DFT results

When fcc-Rh(111) with post-deposition-annealed O, 14.0 atoms/nm² placed at random (mean of 2 samples, 100 Å² surface cell) is calculated with r²SCAN (remark: not checked against measurements; some of the deposited atoms didn't stay), the fraction of reflected electrons that keep their in-plane wavevector is 0.22 and the fraction of electrons reflected into another band is 0.54. When bcc Mo(100) roughened by a half-monolayer strip of its own atoms between two straight steps (steps about 12.6 Å apart, 79 Å² surface cell) is calculated with r²SCAN (remark: not checked against measurements; the bare face reconstructs in a wider cell), the fraction of reflected electrons that keep their in-plane wavevector is 0.41 and the fraction of electrons reflected into another band is 0.47. We ran r²SCAN on hcp Ru(10-11) with 16.2 nm⁻² of O, randomly deposited and then annealed (mean of 2 samples, cut with its top layer 0.34 Å above the next, 105 Å² surface cell) (remark: not checked against measurements) and found that its fraction of reflected electrons that keep their in-plane wavevector is 0.30 and its fraction of electrons reflected into another band is 0.62.